Simulation summary

Q: What does DD-RSH-CAM give for carbon-site vanadium in Si2CN4 (space group #41) (remark: a charge may not be stable; this method missed its lab check on levels)?
A: The ZPL position for hole capture by a center of charge -1 is 4.88 eV, the dFC (hole capture, initial charge state -1) is 1.93 eV, the average phonon energy for hole capture in charge state -1 is 100 meV, the lower bound to the Huang-Rhys S factor for hole capture at a centre in charge state -1 is 19.4, the classical barrier for nonradiative hole capture in charge state -1 is 1.12 eV and the PL peak position for radiative hole capture by the -1 charge state is 2.95 eV.

Q: What does r2SCAN on HSE06 geometries give for a pair made of boron-site aluminum and a boron-on-nitrogen antisite defect in h-BN (at the measured lattice, charge +3, spin 1/2, about Cs symmetry, nucleus: N with 4 B at 1.54 to 1.57 Å, 1.57 Å from the atom with the most spin)?
A: The ¹⁴N nuclear quadrupole coupling constant is 1.12 MHz and the net unpaired spin inside the atomic Voronoi polyhedron is 0.022 electrons.

Task: estimate the r2SCAN+rVV10 result for aluminum-site gadolinium in AlSb (space group #216) (remark: this charge state isn't settled).
Answer: d_min(Gd–Sb), q = +1 2.94 Å, displacement of Gd from the lattice site in charge state +1 0.82 Å, d_min(Gd–Sb), q = 0 2.93 Å, displacement of Gd from the lattice site in charge state 0 1.87 Å, d_min(Gd–Al), q = -1 2.93 Å and displacement of Gd from the lattice site in charge state -1 2.23 Å

Task: estimate the optB88-vdW on rev-vdW-DF2 geometries result for an ordered monolayer of the carboxylic acid C9H18O2 (R-COOH → RCOO* + ½ H2, R = octyl) on clean Al(111) (molecules packed at 4.84 per nm², 1 to a cell) (remark: not checked against measurements; a thicker slab binds a little more weakly).
Answer: per-molecule reaction energy ΔEr (from the uncoated surface and gaseous reactant, ΔEr < 0 favorable) -2.74 eV

Q: What does ωB97X-D3(BJ) give for the transition state of the gas-phase ligand exchange Ni(CH2CHCH2)Cp + Al(C2H5)3 → Ni(C2H5)Cp + Al(CH2CHCH2)(C2H5)2 (step 2 of 2 along the singlet reaction coordinate) (remark: spin-contaminated)?
A: The Ni–C distance (bond broken in the reaction) is 2.90 Å, the bond order (Mayer) of the Ni–C bond broken on going from reactants to products is 0.10, the Al–C distance (bond broken in the reaction) is 2.51 Å, the bond order (Mayer) of the Al–C bond broken on going from reactants to products is 0.24, the Ni–C separation for the bond created by the reaction is 1.92 Å and the MBO of the Ni–C bond that forms in the reaction is 0.81.

Task: estimate the r2SCAN with half a core hole result for the O atom (of those within 4 Å) whose 1s level changes most at an O vacancy (charge +2) in amorphous In-Ga-Zn oxide (In:Ga:Zn = 1:2:1) (remark: such values missed their lab check; a learned potential made the glass; some sites aren't minima in HSE06; some sites include a lasting rearrangement of the glass).
Answer: onset energy E_onset of the O K absorption edge at 0.25 Mb (average of 34 site values, 1 eV broadening, calibrated against the measured ZnO peak) 532.05 eV, onset energy E_onset of the O K absorption edge at 0.25 Mb (smallest of 34 site values, 1 eV broadening, calibrated against the measured ZnO peak) 530.58 eV, max E_onset of the O K edge (34 sites, σ_abs = 0.25 Mb, broadening 1 eV, aligned to exp. ZnO peak) 533.25 eV, 1σ width of the distribution of O K-edge absorption onset energies over 34 sites 0.59 eV, mean O K-edge absorption threshold energy over the 6 sites coordinated to 2 Ga and 1 Zn (defined at 0.25 Mb, 1 eV broadening, energy axis calibrated on the measured ZnO peak) 532.53 eV and mean O K-edge absorption threshold energy over the 3 sites coordinated to 2 Ga and 2 Zn (defined at 0.25 Mb, 1 eV broadening, energy axis calibrated on the measured ZnO peak) 532.46 eV

Q: What does r2SCAN+rVV10 give for a surface Ru atom (bonded to 6 Al and 4 Ru, and to C and Co of the adsorbate; level with the adsorbate-free surface's top heavy atom) beside intact adsorbed dicobalt hexacarbonyl tert-butylacetylene on pristine RuAl(110) (1.00 nm⁻² coverage) (remark: partly dissociated, with a bond stretched by over 18%; at best metastable, as a reacted form is lower)?
A: The smallest bonded Ru–Al distance is 2.51 Å, the maximum Ru–Al bond length is 2.65 Å, the shortest Ru-Ru bond distance is 2.90 Å, the length of the longest ruthenium–ruthenium bond is 3.03 Å, the Ru–C(ads) bond length is 1.98 Å and the Ru–Co(ads) bond length is 2.53 Å.

Task: estimate the HSE06 on r2SCAN+rVV10 geometries result for layered hexagonal ZnO, held flat, with Al substituted on 8.33% of cation sites and 4.17% of cation sites left vacant for charge compensation (fully relaxed Zn42Al4O48 supercell, one special quasi-random structure) (remark: this method missed its lab check).
Answer: computed E_gap (counting any defect levels) 2.78 eV

Q: What does DD-r2SCAN give for a pair made of a substitutional boron atom and a substitutional sulfur atom in diamond-cubic Ge (total magnetic moment 0 μB for q = +1 and 1 μB for q = 0)?
A: The mass-weighted displacement ΔQ between charge states +1 and 0 is 3.47 amu^½ Å and the largest atomic displacement between the +1 and 0 charge states is 0.26 Å.

Task: estimate the r2SCAN+rVV10 result for the etch step (*O)3SiCl + HF(g) + HF(g) → (*O)2SiClF + *OH + HF(g) (HF breaking the Si-O back bond, with a second HF as the proton's relay) on α-cristobalite SiO2(101) with 4.9 Cl per nm² (1.63 nm² cell) (remark: not checked against measurements).
Answer: total binding energy of the two coadsorbed reactants relative to the free molecules and surface (negative if bound) -0.68 eV, E(separated products) − E(separated reactants) 0.48 eV, rxn energy (sep. reactants → sep. products, best site found) -0.40 eV and reaction energy before product desorption (relative to isolated reactants) 0.27 eV

Task: estimate the r²SCAN result for a pair made of hafnium-site lanthanum and a copper interstitial defect in monoclinic HfO2 (space group #14) (charge -2, atom: O with 1 Cu at 2.00 Å, 2 Hf at 2.07 to 2.13 Å, 1 La at 2.43 Å and 1 O at 2.59 Å, 2.0 Å from the defect).
Answer: ground-state partial charge on oxygen from Bader analysis -1.26 e and change in O Bader charge relative to the perfect crystal 0.04 e

Task: estimate the harmonic transition-state theory on optB88-vdW//rev-vdW-DF2 result for the reaction Al(C2H5)2(acac)* → Al(C2H5)2* + acac* on Al/Cu-terminated η2-CuAl(001) (axes b < c < a) (acac: acetylacetonate) (remark: the same calculation in rev-vdW-DF2 missed its lab check on barriers; no saddle, and the path may rise further).
Answer: decadic logarithm of the forward rate coefficient in s⁻¹ at 200 °C -1.3, decadic logarithm of the forward rate coefficient in s⁻¹ at 300 °C 1.4, decadic logarithm of the forward rate coefficient in s⁻¹ at 400 °C 3.3, log10 of the site-normalized backward rate constant in s⁻¹ at unit coverages, 300 °C 7.3 and log10 of the reactive sticking coefficient at 300 °C 0.0

Q: What does r2SCAN+rVV10//rev-vdW-DF2 give for the reaction SiH3CH3* → CH3* + SiH3* on Ni/Si-terminated NiSi(111) precovered with 1.9 dmap per nm² (1.54 nm² cell, dmap: 1-dimethylamino-2-propoxide) (remark: not checked against measurements; an adsorbed state may be short-lived; the layer has a lower arrangement that the search missed)?
A: The ΔrE for separately adsorbed species is -1.43 eV.

Task: estimate the LAK on r2SCAN geometries result for an O atom (neighbours Ga at 1.93 Å (which has 4 O), Ga at 1.99 Å (4 O), In at 2.19 Å (5 O), In at 2.36 Å (6 O); 2.33 Å from the defect) at an O vacancy holding one H (charge +1; as H on metal; the missing O was bonded to 1 In and 2 Ga; nearest metals Ga at 1.9 Å, Ga at 2.1 Å, In at 2.2 Å, Ga at 3.6 Å and Ga at 3.6 Å) in amorphous ternary oxide containing indium and gallium in a mole ratio of 1 to 5 (remark: such values missed their lab check; a learned potential made the glass).
Answer: ¹⁷O quadrupole coupling C_Q (eQV_zz/h) 3.21 MHz and asymmetry ηQ of the quadrupole coupling tensor 0.57

Task: estimate the PBEsol on HSE06 geometries result for yttrium-site hafnium in bixbyite Y2O3 (charge 0, spin 1/2, on the Y site with 6 O at a mean 2.28 Å, about C1 symmetry, nucleus: Hf with 6 O at 2.06 to 2.14 Å, part of the defect, 3.5 Å from the atom with the most spin) (remark: hardly checked against measurements for such a metal; the isotropic part lacks core polarization).
Answer: ¹⁷⁷Hf Fermi contact hyperfine interaction 28.8 MHz and ¹⁷⁷Hf anisotropic hyperfine parameter b (A∥ = a + 2b) 0.16 MHz

Task: estimate the LDA result for perovskite SrZrO3 with 1 La for Sr and 1 Na for Sr in 8 formula units (lowest arrangement found, stress-free, space group Pm, pseudocubic axes a ≤ b ≤ c) (remark: the same calculation in r2SCAN+rVV10 missed its lab check; the cell is polar, so this may be a frozen ferroelectric's response).
Answer: wavenumber of the soft transverse optical phonon polarised along a 220 1/cm, soft-mode wavenumber along b 217 1/cm, soft-mode frequency along the c axis 79 1/cm, relative weight of the soft mode in the phonon part of the permittivity (E ∥ a) 0.36, relative weight of the soft mode in the phonon part of the permittivity (E ∥ b) 0.10 and soft-mode fraction of the ionic dielectric constant along c 0.12

Q: What does ωB97M-V/SMD//B3LYP-D4 give for the fourth transition state in the aqueous cleavage of the Si-O bond of SiF3-OZr(OH)3 (a cluster model of a silicate of Zr) by HF2⁻ (3 further explicit waters, etchant at 1 mol/L, associative path; at this point: Si-O breaks)?
A: The Wiberg bond order (WBO) of the silicon–oxygen bond to the leaving group is 0.04, the charge of the central Si in Knizia's intrinsic atomic orbital scheme is 2.09 e and the IAO charge q(O) of the leaving atom is -0.89 e.

Q: What does PW6B95-D3(BJ)//ωB97X-D3(BJ) give for the gas-phase protolysis MoH2(EtCp)2 + CH3OH → MoH2(CH3O)(EtCp) + EtCpH (EtCpH: 1-ethylcyclopentadiene) (remark: the same calculation in ωB97M-V missed its lab check on activation energies; part of the path wasn't followed, so the barrier may be higher)?
A: The activation enthalpy at 298 K relative to the separated reactants on the singlet surface is 162.7 kJ mol⁻¹.

Q: What does r2SCAN+rVV10 give for an isolated AlN(0001) slab of 2 cation planes built from the P6_3mc wurtzite phase (2×2 surface unit cell (33 Å²) with 3 each of OH⁻ and H⁺ adsorbed on the positive and negative sides, respectively) (remark: not checked against measurements; it may have no barrier to the lower form; only metastable)?
A: The layer-averaged cation Bader charge (cation layer 1, numbered from the positive face of the polarisation) is 2.43 e and the layer-averaged cation Bader charge (cation layer 2, numbered from the positive face of the polarisation) is 2.41 e.

Task: estimate the r²SCAN result for a pair made of gallium-site silicon and the nitrogen self-interstitial in wurtzite GaN (space group #186) (charge +1, Cs symmetry, local vibrational mode: the 2nd highest of 11, shared by the defect's N and Si).
Answer: isotopic shift in harmonic frequency on replacing the defect's ¹⁴N with ¹⁵N -18.4 1/cm, ²⁸Si→³⁰Si isotope shift of the harmonic frequency for the defect's Si atom -7.4 1/cm and harmonic isotopic shift on substituting ¹⁵N for ¹⁴N at a site 1.35 Å from the defect's N -2.4 1/cm

Task: estimate the LDA result for a (111)-oriented rock-salt MgO/ZnO superlattice (period of 1 + 1 cation planes, relaxed to zero stress, R-3m, pseudocubic frame with a ≤ b ≤ c, mechanically clamped single-domain response at 0 K) (remark: not checked against measurements; r2SCAN+rVV10 misses the rise in permittivity seen in real (Be,Mg)O films).
Answer: lowest principal static dielectric constant 13.6, intermediate principal static dielectric constant 16.1 and largest principal static dielectric constant 16.1

Task: estimate the r2SCAN+rVV10 result for 1T-PtS2 monolayer, free-standing, with one top-side S point vacancy and one Cd atom (landing site when arriving from above, periodic 47-atom sheet).
Answer: E_HOMO vs. vacuum level on the side with the atom -5.45 eV and lowest unoccupied molecular orbital (LUMO) energy with respect to the vacuum on the atom's side of the sheet -4.74 eV

Task: estimate the LAK on r2SCAN geometries result for an O atom (bonded to 2 In and 2 Zn; 2.83 Å from the defect) at an O vacancy holding one H (charge +1; as H on metal; the missing O was bonded to 2 Ga and 1 Zn; nearest metals Ga at 1.7 Å, Zn at 2.1 Å, Ga at 2.8 Å, Zn at 2.9 Å and In at 3.4 Å) in amorphous In-Ga-Zn-O (In:Ga:Zn = 2:1:2) (remark: such values missed their lab check; a learned potential made the glass; includes a lasting rearrangement of the glass).
Answer: ¹⁷O quadrupole coupling C_Q (eQV_zz/h) -1.95 MHz

Q: What does PBEsol on rescaled r2SCAN geometries give for a free-standing [110] nanowire (d = 0.47 nm) of Al3Ti (space group #139) (D0₂₂ phase, 6 atoms per 1D unit cell, Al4Ti2) (remark: not checked against measurements; partly reconstructed from the ideal cut)?
A: The energy per atom relative to the bulk crystal at 0 K (excess atoms referenced to Ti metal) is 1.693 eV/atom and the surface energy per nominal area at 0 K (excess atoms referenced to Ti metal) is 2.04 J/m².